First-principles data

Formula, Symmetry, Theory, Remark, Lowest optical phonon at the zone centre (negative if imaginary) [cm⁻¹]
TiNb2Si6, C222, GGA-PBEsol, -, 128.8
WFe5Al4, "P4/mmm, no. 123", r²SCAN, doubtful: it relaxed to a cell whose proportions differ from the given one's by over 8%, 56.14
Fr4RbBr5, "Immm, no. 71", GGA-PBEsol, -, 19.45
Ti4GaC2Se, P-6m2, GGA-PBEsol, -, 101.0
Ga3NAsSb, "Cm, no. 8", PET-OMAD-S (machine-learned potential), -, 67.88
Rh8In, "I4/mmm, no. 139", PET-OMat-S (machine-learned potential), -, 112.0
VPd2Au, "R3m, no. 160", GGA-PBEsol, -, 46.55
FrSnAs, P63mc, PET-MAD-S 1.6+D3(BJ) (machine-learned potential), -, 27.97
In5AlAs3Sb3, "Amm2, no. 38", GGA-PBEsol, -, 16.88
Cs4CaF5, "I4/m, no. 87", SevenNet-l3i5 (machine-learned potential), -, 39.05
W2Mo8Cr, C2/m, GGA-PBEsol, -, 121.4
TiV3C2P2, "P3m1, no. 156", GGA-PBEsol, -, 169.6